DFT results

As1 Bi3 Sn2 Zn2 (C2)
functional: r²SCAN+D3(BJ)+SOC
volume per atom: 31.7 Å³ per atom

RbLaTl2I6 (R3)
functional: DFT (r2SCAN)
calculated E_gap: 3.14 eV